First-principles data

transition-state theory on r²SCAN+rVV10 run on otherwise H-covered Ge(001)-2×1, reaction PHC(CH3)3* → PH2* + CH2C(CH3)2(g) (β-hydride elimination; the group's β H atom goes to the P atom that bore the alkyl) at the two atoms of one dimer (Ge-PHC(CH3)3 and Ge-H), 2.56 nm² cell (remark: not checked against measurements; a lower path may exist; its electronic state is in doubt) finished: log10 of the rate constant of crossing the barrier in s⁻¹ (300 °C) = -6.7, log10 of the rate constant of crossing the barrier in s⁻¹ (400 °C) = -3.5, log10 of the rate constant of crossing the barrier in s⁻¹ (500 °C) = -1.1
transition-state theory on rev-vdW-DF2//r²SCAN+rVV10 run on H/Si(111) at a coverage of one H on every top-layer Si atom, etch step (*Si)GeCl3 + HF(g) + H2O(g) → *SiH + GeCl3F(g) + H2O(g) (HF breaking the last Ge-Si back bond, with H2O as the proton's relay), periodic slab with a lateral area of 1.15 nm² (remark: r2SCAN+rVV10 missed its lab check on barriers) finished: log10 of the rate constant of crossing the barrier in s⁻¹ (from the adsorbed state, 25 °C) = -30.4, log10 of the rate constant of crossing the barrier in s⁻¹ (from the adsorbed state, 250 °C) = -12.8, log10 of the rate constant of crossing the barrier in s⁻¹ (from the adsorbed state, 600 °C) = -3.5
transition-state theory on ωB97M-V//r²SCAN+rVV10 with a CCSD(T) cluster correction run on α-cristobalite SiO2(101) with 4.9 Q3 silanols (single Si-OH) per nm², reaction O-SbI2* + H2O → O-SbI(OH)* + HI (co-reactant's ligand exchange; following O-H* + SbI3 → O-SbI2* + HI; the grafted Sb is bonded to one O of the surface), 1.63 nm² slab cell (remark: r2SCAN+rVV10 missed its lab check on barriers; a lower path may exist) finished: log10 of the rate constant of crossing the barrier in s⁻¹ (from the adsorbed state, 300 °C) = 1.8, log10 of the rate constant of crossing the barrier in s⁻¹ (from the adsorbed state, 400 °C) = 3.3
transition-state theory on rev-vdW-DF2//r²SCAN+rVV10 run on hydrogen-passivated Si0.5Ge0.5(100)-2×1 surface with a single H bonded to every dimer atom, etch step (*Si)GeF3 + HF(g) + H2O(g) → *SiH + GeF4(g) + H2O(g) (HF breaking the last Ge-Si back bond, with H2O as the proton's relay; once the site has reacted with 2 HF), scission of the 2.39 Å bond at the Ge with starting bonds Ge-F 1.73, 1.75, 1.75 Å and Ge-Si 2.39 Å, in-plane cell area 1.22 nm² (remark: r2SCAN+rVV10 missed its lab check on barriers; a lower path may exist; one random arrangement of the alloy) finished: log10 of the rate constant of crossing the barrier in s⁻¹ (from the adsorbed state, 25 °C) = -25.9, log10 of the rate constant of crossing the barrier in s⁻¹ (from the adsorbed state, 250 °C) = -10.2, log10 of the rate constant of crossing the barrier in s⁻¹ (from the adsorbed state, 600 °C) = -1.9
transition-state theory on RPBE//r²SCAN+rVV10 run on β-Si3N4(0001) surface with 6.0 NH2 and 6.0 NH groups per nm², etch step (*N)2SiF2 + HF(g) + H2O(g) → (*N)SiF3 + *NH + H2O(g) (HF breaking the Si-N back bond, with H2O as the proton's relay; once the site has reacted with 1 HF; the site also has a dative bond to *NH2), lateral cell area of 1.50 nm² (remark: r2SCAN+rVV10 missed its lab check on barriers; a higher saddle may lie on the way; a lower path may exist) finished: log10 of the rate constant of crossing the barrier in s⁻¹ (from the adsorbed state, 25 °C) = -14.6, log10 of the rate constant of crossing the barrier in s⁻¹ (from the adsorbed state, 250 °C) = -2.8, log10 of the rate constant of crossing the barrier in s⁻¹ (from the adsorbed state, 600 °C) = 3.5